Computed values

* amorphous SiO2 with 4.1 F/nm², etch step (*O)SiF3 + Cl(g) → *O• + SiClF3(g) (Cl• breaking the last Si-O back bond, from the Si side; once the site has reacted with 1 HF), four-coordinate silicon site, initial bond distances 1.56, 1.56 and 1.57 Å to fluorine and 1.60 Å to oxygen, 1.45 nm² cell: RPBE//r2SCAN+rVV10 (remark: not checked against measurements; one patch of a glass that a learned potential made; one site of one small amorphous model; the surface is metastable, as it has a lower form) desorption energy of the gaseous product -0.17 eV
* gaseous GaMe2(dmae), name: (2-dimethylaminoethoxo)dimethylgallium: binary-encounter-Bethe (BEB) theory on G0W0 levels//ωB97X-D3(BJ) (remark: this method missed its lab check) peak total electron-impact ionization cross section 25.0 Å²